Ti on the Si site at the Σ11 (113)[1-10] symmetric tilt grain boundary in fluorite CoSi₂, energetically preferred site, 0.94 nm² of boundary area per solute atom; r2SCAN; smallest Ti-Co spacing around the Ti solute 2.35 Å; smallest Ti-Si spacing around the Ti solute 2.60 Å; Bader charge of the Ti solute 1.43 e; atomic magnetic moment of the Ti solute, Hirshfeld partitioning 0.00 μ_B; atomic volume of the Ti solute (Voronoi) 14.4 Å3